DFT results

4H-SiC (P63mc) with Sb on 1.56% of the Si sites (7.6×10²⁰ cm⁻³) (periodic array of neutral dopants, site beside 4 C (hexagonal), at the undoped r2SCAN lattice, site symmetry 3m, no spin-orbit coupling) was studied in DFT-r2SCAN (remark: not checked against measurements; another form is close in energy, and other methods may prefer it), where its number of free electrons per dopant atom equals 1.
Within DFT-r2SCAN, ZnO (P63mc) with Ti on 2.08% of the Zn sites (8.8×10²⁰ cm⁻³) (periodic array of neutral dopants, at the undoped r2SCAN lattice, no spin-orbit coupling) (remark: not checked against measurements) is found to have a number of free electrons per dopant atom of 2.
3C-SiC (F-43m) with Bi on 3.12% of the C sites (1.5×10²¹ cm⁻³) (periodic array of neutral dopants, at the undoped r2SCAN lattice, no spin-orbit coupling) was studied in LAK on r2SCAN geometries (remark: not checked against measurements), where its number of free electrons per dopant atom equals 1.
InGaZnO4 (R3m) with F on 1.56% of the O sites (7.7×10²⁰ cm⁻³) (crystal with Ga and Zn in separate layers, periodic array of neutral dopants, site beside 1 Ga and 3 Zn, at the undoped r2SCAN lattice, site symmetry 3m, no spin-orbit coupling) was studied in LAK on r2SCAN geometries (remark: not checked against measurements; another form is close in energy, and other methods may prefer it), where its number of free electrons per dopant atom equals 1.
Within DFT-r2SCAN, InGaZnO4:Al (R3m, 11.1% substitution on the Zn site, [Al] = 1.4×10²¹ cm⁻³) (crystal with Ga and Zn in separate layers, periodic array of neutral dopants, at the undoped r2SCAN lattice, no spin-orbit coupling) (remark: not checked against measurements) is found to have a number of free electrons per dopant atom of 1.
ZnO (P63mc) at a doping level of 2.6×10²¹ cm⁻³ (6.25% substitution of Zn by Ga) (periodic array of neutral dopants, at the undoped r2SCAN lattice, no spin-orbit coupling) was studied in TASK on r2SCAN geometries (remark: not checked against measurements), where its number of free electrons per dopant atom equals 1.
SnO2 (P42/mnm) with H on 1.04% of the O sites (5.7×10²⁰ cm⁻³) (periodic array of neutral dopants, at the undoped r2SCAN lattice, no spin-orbit coupling) was studied in TASK on r2SCAN geometries (remark: not checked against measurements), where its number of free electrons per dopant atom equals 1.
Within HSE06 on r2SCAN geometries, GaN (P63mc) at a doping level of 1.2×10²¹ cm⁻³ (2.78% substitution of Ga by Si) (periodic array of neutral dopants, at the undoped r2SCAN lattice, no spin-orbit coupling) (remark: not checked against measurements) is found to have a number of free electrons per dopant atom of 1 and a calculated band gap E_g of the undoped host of 3.199 eV.
Cl-doped SnO2 (P42/mnm, 1.56% of O sites substituted, 8.6×10²⁰ cm⁻³) (periodic array of neutral dopants, at the undoped r2SCAN lattice, site symmetry mm2, no spin-orbit coupling) was studied in DFT-r2SCAN (remark: not checked against measurements; another form is close in energy, and other methods may prefer it), where its number of free electrons per dopant atom equals 1.
Within LAK on r2SCAN geometries, F-43m InAs containing 5.6×10²⁰ cm⁻³ of Te_As defects (3.12% of As sites) (periodic array of neutral dopants, at the undoped r2SCAN+rVV10 lattice, no spin-orbit coupling) (remark: not checked against measurements) is found to have a number of free electrons per dopant atom of 1.
Within DFT-r2SCAN, InGaZnO4 (R3m) with Ge on 11.1% of the In sites (1.4×10²¹ cm⁻³) (crystal with Ga and Zn in separate layers, periodic array of neutral dopants, at the undoped r2SCAN lattice, no spin-orbit coupling) (remark: not checked against measurements) is found to have a number of free electrons per dopant atom of 1.
InGaZnO4 (R3m) with Ta on 25% of the Ga sites (3.1×10²¹ cm⁻³) (crystal with Ga and Zn in separate layers, periodic array of neutral dopants, at the undoped r2SCAN lattice, no spin-orbit coupling) was studied in LAK on r2SCAN geometries (remark: not checked against measurements; one dopant per cell can't show mixed charge states; dopant states pin the Fermi level, so the carrier count is an estimate), where its number of free electrons per dopant atom equals 1.3.
4H-SiC (P63mc) with P on 1.56% of the C sites (7.6×10²⁰ cm⁻³) (periodic array of neutral dopants, site beside 4 Si (hexagonal), at the undoped r2SCAN lattice, site symmetry 3m, no spin-orbit coupling) was studied in TASK on r2SCAN geometries (remark: not checked against measurements; another form is close in energy, and other methods may prefer it), where its number of free electrons per dopant atom equals 1.
F-substituted In2O3 (Ia-3, 4.17% of the O sublattice, dopant concentration 1.9×10²¹ cm⁻³) (periodic array of neutral dopants, at the undoped r2SCAN lattice, no spin-orbit coupling) was studied in HSE06 on r2SCAN geometries (remark: not checked against measurements), where its number of free electrons per dopant atom equals 1 and its calculated band gap E_g of the undoped host equals 2.587 eV.
Within DFT-r2SCAN, cubic SiC (3C, F-43m) with 3.7% of the silicon atoms replaced by tellurium (1.8×10²¹ cm⁻³) (periodic array of neutral dopants, at the undoped r2SCAN lattice, site symmetry -43m, no spin-orbit coupling) (remark: not checked against measurements; another form is close in energy, and other methods may prefer it) is found to have a number of free electrons per dopant atom of 2.
InGaZnO4 (R3m) with Hf on 25% of the Ga sites (3.1×10²¹ cm⁻³) (crystal with Ga and Zn in separate layers, periodic array of neutral dopants, at the undoped r2SCAN lattice, no spin-orbit coupling) was studied in HSE06 on r2SCAN geometries (remark: not checked against measurements), where its number of free electrons per dopant atom equals 1 and its calculated band gap E_g of the undoped host equals 2.996 eV.
Within DFT-r2SCAN, GaN (space group P63mc) with 2.08% Ge occupancy of the Ga sites (9.2×10²⁰ Ge atoms per cm³) (periodic array of neutral dopants, at the undoped r2SCAN lattice, no spin-orbit coupling) (remark: not checked against measurements) is found to have a number of free electrons per dopant atom of 1.
Within LAK on r2SCAN geometries, InGaZnO4 (R3m) with Ce on 25% of the In sites (3.1×10²¹ cm⁻³) (crystal with Ga and Zn in separate layers, periodic array of neutral dopants, at the undoped r2SCAN lattice, no spin-orbit coupling) (remark: not checked against measurements; one dopant per cell can't show mixed charge states; dopant states pin the Fermi level, so the carrier count is an estimate) is found to have a number of free electrons per dopant atom of 0.12.
ZnO (P63mc) at a doping level of 1.2×10²¹ cm⁻³ (2.78% substitution of O by Br) (periodic array of neutral dopants, at the undoped r2SCAN lattice, no spin-orbit coupling) was studied in DFT-r2SCAN (remark: not checked against measurements), where its number of free electrons per dopant atom equals 1.
Within DFT-r2SCAN, InP (F-43m) with a substitutional selenium concentration of 1.2×10²¹ cm⁻³ (6.25% of the phosphorus sublattice) (periodic array of neutral dopants, at the undoped r2SCAN+rVV10 lattice, no spin-orbit coupling) (remark: not checked against measurements) is found to have a number of free electrons per dopant atom of 1.
Within LAK on r2SCAN geometries, C2/m β-Ga2O3 with 5.56% Br-for-O substitution (3.2×10²¹ dopants per cm³) (periodic array of neutral dopants, site beside 3 Ga (1 of them tetrahedral), at the undoped r2SCAN lattice, no spin-orbit coupling) (remark: not checked against measurements; forms that distort the whole host were lower) is found to have a number of free electrons per dopant atom of 1.
Within DFT-r2SCAN, SnO2:H (P42/mnm, 2.08% of the O sublattice, [H] = 1.1×10²¹ cm⁻³) (periodic array of neutral dopants, at the undoped r2SCAN lattice, no spin-orbit coupling) (remark: not checked against measurements) is found to have a number of free electrons per dopant atom of 1.
Within DFT-r2SCAN, Cl-doped β-Ga2O3 (C2/m, 1.11% of O sites substituted, 6.3×10²⁰ cm⁻³) (periodic array of neutral dopants, site beside 3 Ga (1 of them tetrahedral), at the undoped r2SCAN lattice, no spin-orbit coupling) (remark: not checked against measurements) is found to have a number of free electrons per dopant atom of 1.
ZnO (P63mc) at a doping level of 2.6×10²¹ cm⁻³ (6.25% substitution of O by F) (periodic array of neutral dopants, at the undoped r2SCAN lattice, no spin-orbit coupling) was studied in DFT-r2SCAN (remark: not checked against measurements), where its number of free electrons per dopant atom equals 1.